Simulation summary

[Meep, on r2SCAN] tetragonal In8CuLa2 (space group P4/mmm, #123): contrast of the mask's dense lines = 93.2 %, mask's difference in best focus between two pitches = 16.8 nm